Computed values

r²SCAN predicts that Mg2Cu3In (space group P63/mmc) has a wavelength at the reflectance minimum of 700 nm and a reflectivity at the dip wavelength of 68 %.